We ran DFT (r2SCAN) on Lu3GeS2 (C2/c, monoclinic) and found that its avg. NN distance at the Lu site (6 neighbors) is 2.760 angstrom.